First-principles data

| Formula | Symmetry | Method | Remark | ΔE_mix vs. I-42d Ga2SbBi and I-42d Al2SbBi [meV/atom] |
|---|---|---|---|---|
| AlGa3Sb2Bi2 | C2 | HSE06 | doubtful: it includes the strain energy of another functional's geometry | 4.266 |
| AlGaSbBi | I212121 | PBEsol+D3(BJ) | doubtful: it includes the strain energy of another functional's geometry | 4.632 |